HISS predicts that Sr3VO4 (space group P2/c) has a magnetic moment of 0.00 μ_B/atom. HSE06 hybrid DFT predicts that cubic CdTe (at 1 GPa) has a calculated minimum direct energy gap of 1.609 eV. Experimentally, CdTe (F-43m) at ambient pressure has a band gap of 1.47 eV (300 K). optB86b-vdW gives tetragonal Ti2Nb4Ni5Ru (space group No. 107) (remark: doubtful: it includes the strain energy of another functional's geometry) a ΔE_mix vs. P4/mmm TiNb2Ru3 and P4/mmm TiNb2Ni3 of -6.526 meV per atom. r2SCAN meta-GGA predicts that Al2B3As3Sb2 (space group Imm2) (at 8 GPa) (remark: doubtful: the k-mesh, or the interpolation on it, may be too coarse) has a (V − V0)/V0 of -8.088 %.